formula; space group; case; method; remark; Voronoi spin population of the atom [electrons]
monoclinic hafnium(IV) oxide; P21/c, no. 14; scandium–fluorine complex (ScHf–FO), charge -1, spin 1/2, on the O site with 3 Hf at a mean 2.08 Å, about C1 symmetry, nucleus: Hf with 7 O at 2.04 to 2.24 Å, 3.54 Å from the atom with the most spin; DD-PBE0 on HSE06 geometries; -; 0.010
4H-carborundum; P63mc, no. 186; magnesium–boron complex (MgSi–BC), 4H polytype, charge -2, spin 1/2, on the quasi-cubic site of C and the quasi-cubic site of Si, about C3v symmetry, nucleus: Si with 1 B at 1.89 Å and 3 C at 1.89 to 1.92 Å, 1.89 Å from the atom with the most spin, mean of 3 alike; r²SCAN on HSE06 geometries; -; 0.015
ordered Hf0.5Zr0.5O2; Pc, no. 7; gallium–fluorine complex (GaHf–FO), polar orthorhombic phase, Hf and Zr in alternate (001) planes, charge -1, spin 1/2, on the O site with 2 Hf and 1 Zr at a mean 2.11 Å, about C1 symmetry, nucleus: F with 1 Hf at 2.07 Å and 1 Zr at 2.20 Å, part of the defect, 2.54 Å from the atom with the most spin; PBEsol on HSE06 geometries; this charge is never the stable one; 0.035
rutile SnO2; P42/mnm; Ga on Sn's site next to interstitial H, charge +1, spin 1/2, about C1 symmetry, nucleus: Sn with 6 O at 2.06 to 2.08 Å, 4.67 Å from the atom with the most spin; DD-PBE0 on HSE06 geometries; -; -0.001
c-elemental silicon; -; tellurium–gold complex (TeSi–AuSi), charge +1, spin 1, about C3v symmetry, nucleus: Te with 3 Si at 2.57 Å and 1 Au at 2.74 Å, part of the defect, 2.74 Å from the atom with the most spin; r²SCAN on HSE06 geometries; the ground state is unsure; 0.011